DFT results

compound & system & method & remark & ⁶⁷Zn NQCC (C_Q) [MHz] \\
\hline
amorphous InGaZnO4 & Zn atom (bonded to 4 O; 2.31 Å from the defect) at interstitial H (charge -1; as a hydroxyl; nearest metals Zn at 2.3 Å, Ga at 2.3 Å, Ga at 2.5 Å, Ga at 2.6 Å and Zn at 2.9 Å) & LAK on r2SCAN geometries & such values missed their lab check; a learned potential made the glass; it may ionize in a larger cell; metals trap two of the electrons, and in HSE06 such forms are almost never as stable as charge +1 & -15.7 \\
amorphous 2:1:2 indium-gallium-zinc oxide & Zn atom (bonded to 4 O at 1.93 to 2.05 Å), defect-free, melt-quenched sample 4 & r2SCAN with semicore states & such values missed their lab check; a learned potential made the glass; the sign means little, as η is near 1 & -18.1 \\